Compound, Space group, Functional, Mean atoms-in-molecules (AIM) basin volume for Ca [Å³], Mean atoms-in-molecules (AIM) basin volume for Au [Å³], Mean atoms-in-molecules (AIM) basin volume for Al [Å³]
Ca12Au6Al, Im-3, r²SCAN, 18.2, 44.0, 80.3